First-principles data

(101) Zr₂Au surface in I4/mmm, No. 139, 9.4 Å thick film by PBEsol → surface energy 1.97 J m-2
Bi2O2Se in I4/mmm, (101) surface, 7.4 Å film by PBEsol+D3 (remark: doubtful: it includes the strain energy of another functional's geometry) → surface energy 0.90 J m-2